## HfO2 (space group Pca21), Al on Hf's site next to Si on Hf's site, charge 0, spin 1/2, about C1 symmetry, nucleus: Hf with 7 O at 2.04 to 2.25 Å, 2.25 Å from the atom with the most spin
DD-PBE0 on HSE06 geometries results
remark: a lower, rearranged state exists; the electron may be partly the host's own
N↑ − N↓ in the atom's Voronoi cell: -0.007 electrons

## CH₂NCH/Ni₂Al₃(10-11) (Al-terminated)
r2SCAN+rVV10//rev-vdW-DF2 results
remark: the same calculation in rev-vdW-DF2 missed its lab check
E_form (ref. CH₄(g), NH₃(g), H₂(g)): 2.14 eV